DFT results

At the DFT-r2SCAN level, orthorhombic Ga5Ru6Fe (space group Cmmm) shows a maximum ρλ over the transport axes of 14.7 ×10⁻¹⁶ Ω m². According to DFT-r2SCAN, MgZr8 (space group I4/mmm) has a maximum ρλ over the transport axes of 23.1 ×10⁻¹⁶ Ω m². According to DFT-r2SCAN, orthorhombic In2AuSr2 (space group Amm2) has a maximum ρλ over the transport axes of 37.0 ×10⁻¹⁶ Ω m². According to DFT-r2SCAN, hexagonal Ga2InNi3 (space group P6/mmm) has a maximum ρλ over the transport axes of 23.7 ×10⁻¹⁶ Ω m².